Computed values

TiN (Fm-3m), under a constant hydrostatic pressure of 8 GPa, in tension along [100], other stresses relaxed, stress and strain counted from the hydrostatic state by r2SCAN (remark: past the first instability in r2SCAN) => separation of the titanium–nitrogen neighbours most extended by the load at 10% applied tensile strain 2.308 Å, separation of the titanium–nitrogen neighbours most extended by the load at 12.5% applied tensile strain 2.360 Å, separation of the titanium–nitrogen neighbours most extended by the load at 15% applied tensile strain 2.412 Å, separation of the titanium–nitrogen neighbours most extended by the load at 17.5% applied tensile strain 2.465 Å, separation of the titanium–nitrogen neighbours most extended by the load at 20% applied tensile strain 2.517 Å